DFT results

wurtzite beryllium oxide, copper in an interstitial position, using elemental reference phases for the atomic chemical potentials
functional: rev-vdW-DF2 with HSE06 band edges
remark: a lower state may be missing; not checked against measurements
energy of defect formation with the Fermi level at the gap centre: 8.26 eV
favoured charge state with the Fermi energy at the middle of the band gap: 1 e